Calculated properties

Calculations on an O atom (bonded to 1 In and 3 Zn at 1.94 to 2.11 Å) in a-In-Zn-O (cation ratio In:Zn = 1:3) (defect-free, quenched sample 5) with HSE06 on r2SCAN geometries (remark: such values missed their lab check; a learned potential made the glass) yield a quadrupole coupling C_Q of ¹⁷O of 0.76 MHz.

With optB88-vdW//rev-vdW-DF2, we obtain for C(ads) on Rh(211) predosed with C to 5.6 atoms per nm² (1.07 nm² cell) (remark: the same calculation in rev-vdW-DF2 missed its lab check on clean surfaces; the layer has a lower arrangement that the search missed) a formation energy (against CH4(g) and H2(g)) of 1.75 eV and a change in adsorption energy from the clean surface (positive if weaker) of 0.68 eV.

Calculations on Sn on Si's site next to Te on Si's site in diamond cubic Si [Fd-3m] (in its lowest form at each charge) with HSE06 yield a change in formation energy at a hydrostatic volume change of -1.5% (charge +1, Fermi level at the valence band top) of 216 meV, a change in formation energy at a hydrostatic volume change of +1.5% (charge +1, Fermi level at the valence band top) of -212 meV, a change in formation energy at -2% biaxial strain in the (001) plane in the most favourable orientation (charge +1, Fermi level at the valence band top) of 421 meV, a change in formation energy at +2% biaxial strain in the (001) plane in the most favourable orientation (charge +1, Fermi level at the valence band top) of -233 meV, a change in formation energy at -1% strain under uniaxial stress along [110] in the most favourable orientation (charge +1, Fermi level at the valence band top) of 136 meV and a change in formation energy at +1% strain under uniaxial stress along [110] in the most favourable orientation (charge +1, Fermi level at the valence band top) of -75 meV.

With r2SCAN, we obtain for a vacancy on the aluminum sublattice next to silicon incorporated on the aluminum sublattice in wurtzite AlN (net spin 2 μB at charge +2 and 3 μB at charge +1, in a metastable form at charge +2) (remark: may be a broken-symmetry spin state; the spin is unsure; the pair isn't bound at some charges; one charge would lose its carrier to a band; such values missed their lab check) an effective phonon energy (charge +2, along the +2/+1 configuration coordinate) of 53 meV, a relaxation energy (charge +1, from the geometry of charge +2) of 0.49 eV, a Huang Rhys factor (charge +1, from the geometry of charge +2) of 7.5, an effective phonon energy (charge +1, along the +2/+1 configuration coordinate) of 51 meV and an emission width at 0 K (electron capture at charge +2) of 0.43 eV.

With ωB97X-D3(BJ), we obtain for the pre-reactive complex for the oxidative addition reaction Rh(CH2CHCH2)(CO) + H2S → RhH(CH2CHCH2)(SH)(CO) in the gas phase (singlet) an entropy at 298 K and 1 bar relative to the separated reactants of -148.4 J/(mol K) and a total Hirshfeld charge on the first reactant's atoms of -0.16 e.

Calculations on surface decomposition of SiH2Br2* to SiH2Br* + Br* on the Si termination of Mo5Si3(110) with r2SCAN+rVV10//rev-vdW-DF2 (remark: not checked against measurements) yield a reaction energy (each species adsorbed separately) of -1.08 eV.

Calculations on Br at a vacancy trap on the C sublattice of WC [P-6m2] (Br next to 6 W and 8 C) with r2SCAN (remark: not checked against measurements; the small cell strains the interstitial, raising its energy) yield a binding energy of interstitial Br to the vacancy (positive if they attract, without zero-point energy) of 7.57 eV and a binding energy of interstitial Br to the vacancy (positive if they attract, with zero-point energy) of 7.56 eV.

With DD-PBE0 on HSE06 geometries, we obtain for platinum incorporated on the silicon sublattice in 4H-SiC [P63mc] (4H polytype, charge -2, spin 1, on the hexagonal site of Si, about C3v symmetry, nucleus: C with 3 Si at 1.82 to 1.83 Å and 1 Pt at 2.09 Å, 2.09 Å from the atom with the most spin, mean of 3 alike) (remark: the ground state is unsure) an isotropic ¹³C hyperfine coupling a of 10.5 MHz, an axial ¹³C hyperfine coupling b (A∥ = a + 2b) of 8.06 MHz and a net spin on the atom (in its Voronoi cell) of 0.206 electrons.

With r2SCAN, we obtain for an In atom (bonded to 6 O; 3.88 Å from the defect) at interstitial H (charge +1; as a hydroxyl; nearest metals Zn at 2.4 Å, In at 2.7 Å, In at 2.8 Å, In at 3.0 Å and In at 3.5 Å) in a-In-Zn-O (cation ratio In:Zn = 5:1) (remark: not checked against measurements; a learned potential made the glass; without the cell's charged background, about 0.2 eV higher per unit of positive charge; with the core hole its sign may differ) an initial-state In 1s binding-energy shift (relative to its element's mean in the defect-free film) of -0.64 eV and an initial-state In 1s binding-energy shift (relative to the same atom without the defect) of 0.02 eV.

Calculations on interstitial H near the interface of amorphous Al2O3 on monolayer MoS2 (0.4 Å into the monolayer MoS2 from interface 2, bonded to 1 O at charge +1, bonded to 1 Al at charge -1, Fermi level at the VBM of monolayer MoS2, against H2 molecules) with HSE06+D3(BJ) (remark: one site in one model; its depth differs with its charge; not checked against measurements) yield a formation energy (charge +1) of -2.08 eV.

With HSE06 on r2SCAN geometries, we obtain for an O atom (bonded to 4 In; 2.95 Å from the defect) at an O vacancy (charge +2; the missing O was bonded to 2 In, 1 Ga and 1 Zn; nearest metals Zn at 2.3 Å, In at 2.5 Å, In at 2.7 Å, Ga at 2.9 Å and In at 3.1 Å) in a-In–Ga–Zn–O with cation ratio In:Ga:Zn = 3:1:1 (remark: such values missed their lab check; a learned potential made the glass) a quadrupole coupling C_Q of ¹⁷O of 1.86 MHz.

With r2SCAN, we obtain for an O atom (bonded to 4 In; 3.91 Å from the defect) at an O vacancy with one H 4.6 Å away (charge -1; as H on metal; the missing O was bonded to 3 In and 1 Zn; the metals nearest to the vacant site are In at 1.7 Å, In at 2.3 Å, In at 2.5 Å, In at 2.5 Å and Zn at 3.5 Å) in a-In-Zn-O (cation ratio In:Zn = 1:1) (remark: such values missed their lab check; a learned potential made the glass; it may ionize in a larger cell; metals trap two of the electrons, and in HSE06 such forms are almost never as stable as charge +1) a quadrupole coupling C_Q of ¹⁷O of -2.31 MHz and a field-gradient asymmetry η of 0.55.

Calculations on the polar Pca2₁ phase of ZrO2 with 3.12 cat.% Zn and compensating vacancies on 1.56% of O sites ((001) film at -2% biaxial strain, one quasi-random Zr31ZnO63 cell, uniform polarization reversal with the polar and spacer layers swapping roles) with r2SCAN (remark: the same calculation in r2SCAN+rVV10 missed its lab check; real films switch at far lower fields) yield an intrinsic coercive field from the path's steepest slope (forward) of 9.3 MV/cm and an intrinsic coercive field from the path's steepest slope (backward) of 7.1 MV/cm.

Calculations on the rupture of the Si–N bond of Si(OSiH3)2(NH2)-NHSiH3 (a model cluster for silicon oxynitride) by a water molecule with the aid of NH3 in aqueous solution (3 further explicit waters, etchant at 1 mol/L, an alternative to the lowest path found, associative path) with r2SCAN-D4/SMD//B3LYP-D4 (remark: this method missed its lab check; ωB97M-V's Si-N barriers are far below those from measured etch rates) yield a Gibbs energy barrier at 25 °C (largest rise from the reactants or any minimum reached first) of 48.1 kJ/mol.

With PBEsol on rescaled r2SCAN geometries, we obtain for boron diffusing interstitially in ZrSi2 [Cmcm] (at rest B takes a site of Si and pushes that atom out) (remark: not checked against measurements; an unconverged hop may be higher) a migration barrier for diffusion in three dimensions (without zero-point energy) of 1.29 eV and a migration barrier for diffusion in three dimensions (with zero-point energy from r2SCAN) of 1.30 eV.

With rev-vdW-DF2 on r2SCAN+rVV10 geometries, we obtain for 1H-MoSe2 monolayer, free-standing, with one top-side Se point vacancy and one Zr atom (remark: the same calculation in r2SCAN+rVV10 missed its lab check; the highest hop lies on one face, not in the crossing) an energy relative to the free atom (at the transition state for passing through) of -2.28 eV and an energy relative to an adatom on the pristine sheet (at the transition state for passing through) of 0.29 eV.

With PBEsol, we obtain for the band of the antisymmetric Al-C stretch of CH3 bonded to Al (mixed with the rock of CH3 bonded to Al; the higher in wavenumber of 2 such; 2 modes per cell) at the reacting site after the step O-SiMe3* + Al2Me6 → O-Al2Me5* + SiMe4 (earlier: SiMe3(NMe2) binds at O-H and loses NMe2 as HNMe2) on hydroxylated α-Al2O3(0001) with a bridging OH density of 15.3 nm⁻² (1.4 nm² cell) (remark: not checked against measurements; the product may have lower forms; rough, from few k-points) an infrared intensity (per cell, summed over both in-plane directions) of 56 km/mol.

With r2SCAN, we obtain for zirconium incorporated on the lanthanum sublattice next to nitrogen incorporated on the oxygen sublattice in hexagonal La2O3 [P-3m1] (charge 0, on the O site with 4 La at 2.37 to 2.45 Å) (remark: such values missed their lab check, which had only other elements) an initial-state La 3d binding-energy shift from the perfect crystal (mean over 3 atoms 2.8 Å from the defect's centre) of -0.07 eV, an initial-state La 3d binding-energy shift from the perfect crystal (mean over 2 atoms 4.2 Å from the defect's centre) of 0.09 eV and an initial-state La 3d binding-energy shift from the perfect crystal (one atom 4.6 Å from the defect's centre) of 0.05 eV.

With r2SCAN, we obtain for an O atom (bonded to 3 In and 1 Ga; 3.87 Å from the defect) at interstitial H (charge -1; as H on metal; nearest metals In at 1.8 Å, In at 1.8 Å, Ga at 3.0 Å, Ga at 3.1 Å and In at 3.3 Å) in a-In-Ga-O (cation ratio In:Ga = 2:1) (remark: not checked against measurements; a learned potential made the glass; usually not the lowest form at this charge; without the cell's charged background, about 0.2 eV higher per unit of positive charge; with the core hole its sign may differ) an initial-state O 1s binding-energy shift (relative to its element's mean in the defect-free film) of -0.28 eV and an initial-state O 1s binding-energy shift (relative to the same atom without the defect) of 0.14 eV.

Calculations on the ionization equilibrium [Cd(CH2N5)(H2O)5]⁺ ⇌ H⁺ + [Cd(CH2N5)(OH)(H2O)4] in aqueous media (ligand, in any protonation state: 5-aminotetrazolate) with ωB97M-V/SMD//B3LYP-D4 with 12 explicit outer waters (remark: this method missed its lab check; the method's mean absolute error on like measurements is 1.6 log units) yield a pKa at 25 °C of 9.4 and a standard Gibbs energy of reaction at 25 °C of 53.4 kJ/mol.

With r2SCAN+rVV10, we obtain for the P21/c monoclinic phase of ZrO2 with Er dopants at 6.25% of cation sites and charge-neutralizing O vacancies at 1.56% of sites (clamped to the polar phase's (001) plane at +2% biaxial strain, in its own lowest orientation, one quasi-random Zr30Er2O63 cell) (remark: not checked against measurements) an energy relative to the polar Pca21 film of -58.1 meV per formula unit.

With r2SCAN ΔSCF on r2SCAN+rVV10 geometries, we obtain for a C atom (in a molecule with no bond to the surface; bonded to 3 H and C; one of 3 alike) of intact adsorbed tBuOH on amorphous SiO2 with 4.1 OH groups/nm² (coverage 0.69 per nm²) (remark: its lab check passed, but had no case like this; one small patch, and a learned potential made the glass; the surface is metastable, as it has a lower form) a core-level C 1s binding energy (from the vacuum level of the adsorbate-free surface, calibrated to one measured line) of 290.41 eV.

Calculations on WF6 on OH/H-terminated GaN(10-10), one OH per top Ga and one H per top N (coverage 1.01 per nm², intact) with RPBE-D3//r2SCAN+rVV10 (remark: not checked against measurements; at best metastable, as a reacted form is lower in r2SCAN+rVV10; a bond of the surface opens) yield an adsorption energy (negative if bound) of -0.73 eV.

With spin-polarized r2SCAN+rVV10 on geometries relaxed without spin, we obtain for a shorted capacitor of polar (Pca21) ZrO2 (001) between Ti-ended TiN(111) electrodes (8 cation planes thick, rock-salt TiN strained to fit the film, abrupt single-domain model, polarization counted from cubic fluorite, with 1/2 O removed and 1/2 N added for each outermost cation at its top interface, polarized toward the top interface) (remark: not checked against measurements; includes any change in the interface's reconstruction) an energy change from the stoichiometric interface (relative to O2 and N2 at 0 K, uncorrected) of 1.72 eV per O replaced.

With r2SCAN, we obtain for heavily bismuth-doped 4H-SiC (P6_3mc) with 1.56% carbon-site substitution (7.6×10²⁰ cm⁻³) (periodic array of neutral dopants, site beside 4 Si (hexagonal), at the undoped r2SCAN lattice, site symmetry 3m, no spin-orbit coupling) (remark: not checked against measurements; another form is close in energy, and other methods may prefer it; the valence band edge is ill-defined) a calculated mean energy of the Bi p level in the gap (above the valence band edge) of 0.19 eV, a calculated bottom of the Bi p level in the gap (above the valence band edge) of -0.09 eV, a calculated top of the Bi p level in the gap (above the valence band edge) of 0.52 eV, a filling of the Bi p level in the gap of 100 % and a share on Bi of the Bi p level in the gap of 28 %.

With DD-PBE0 on HSE06 geometries, we obtain for platinum incorporated on the zirconium sublattice in monoclinic ZrO2 (charge -1, spin 1/2, about C1 symmetry, nucleus: O with 1 Pt at 1.99 Å and 2 Zr at 2.06 to 2.09 Å, 1.99 Å from the atom with the most spin) (remark: this charge is never the stable one) an isotropic ¹⁷O hyperfine coupling a of -6.12 MHz, an axial ¹⁷O hyperfine coupling b (A∥ = a + 2b) of -2.39 MHz, a quadrupole coupling eQVzz/h of ¹⁷O of -5.98 MHz and a net spin on the atom (in its Voronoi cell) of 0.011 electrons.

With HSE06 ΔSCF, we obtain for a Hf atom (bonded to 6 O at 2.04 to 2.21 Å; 4.6 Å from the defect's centre; 0.1 Å into the amorphous InGa3Zn2O8 from the interface) at an O vacancy with added N (charge +5; 0.3 Å into the amorphous InGa3Zn2O8 from the interface) in a stack of amorphous HfO2 on an amorphous InGa3Zn2O8 substrate (remark: atoms' shifts narrowly missed their lab check; one small model of the interface; includes a wider rearrangement of the stack; atoms move off their sites; the frozen core made Hf's shifts 21% too large in test molecules) a core-level Hf 4f binding-energy shift (relative to the same atom without the defect) of 1.18 eV.

Calculations on a Si dangling bond (backed by two C and one N) with added OH near the interface of nitrided SiO2 on 4H-SiC(11-20) (0.7 Å into the 4H-SiC from interface 1) with r2SCAN (remark: one site in one model; its depth differs with its charge; this method missed its lab check) yield a O-H bond length (charge state 0) of 0.961 Å, a harmonic O-H stretch wavenumber (charge state 0) of 3816 cm-1, an anharmonic O-H stretch wavenumber (charge state 0) of 3643 cm-1, a harmonic O-D stretch wavenumber (charge state 0) of 2778 cm-1 and an anharmonic O-D stretch wavenumber (charge state 0) of 2685 cm-1.

With RPBE on rescaled r2SCAN geometries, we obtain for a free-standing 1.17 nm thick (112) film of Al3Hf [I4/mmm] (D022 structure, 5 atomic layers) (remark: not checked against measurements) an excess energy over the bulk crystal (0 K) of 0.260 eV/atom and an excess energy per nominal surface area (0 K) of 1.40 J/m².

With HSE06 on r2SCAN geometries, we obtain for a Zn atom (bonded to 4 O; 3.98 Å from the defect) at interstitial H (charge +1; as a hydroxyl; nearest metals Zn at 2.4 Å, Zn at 2.5 Å, Zn at 2.6 Å, Zn at 3.2 Å and Zn at 3.2 Å) in a-Ga-Zn-O (cation ratio Ga:Zn = 1:2) (remark: such values missed their lab check; a learned potential made the glass) a quadrupole coupling C_Q of ⁶⁷Zn of 18.6 MHz.

With HSE06 ΔSCF, we obtain for an O atom (bonded to 3 Hf at 2.01 to 2.07 Å; 2.4 Å from the defect's centre; 1.2 Å into the amorphous HfO2 from the SiO2/HfO2 interface nearest the channel's lower face) at interstitial H (charge -1; 0.3 Å into the amorphous HfO2 from the SiO2/HfO2 interface nearest the channel's lower face) in a stack of HfO2/SiO2 on a (110)-oriented silicon substrate (remark: atoms' shifts narrowly missed their lab check; one small model of the interface) a core-level O 1s binding-energy shift (relative to the same atom without the defect) of -0.41 eV.

Calculations on the protonolysis reaction RuOClF3(g) + HCl(g) → RuOCl2F2(g) + HF(g) with ωB97X-D3(BJ) yield a Ru-F distance (reacting bond in the first reactant) of 1.84 Å, a Ru-F Mayer bond order (reacting bond in the first reactant) of 0.82, a Hirshfeld charge on the Ru in the first reactant of 0.91 e, a H-Cl distance (reacting bond in the second reactant) of 1.28 Å and a H-Cl Mayer bond order (reacting bond in the second reactant) of 0.99.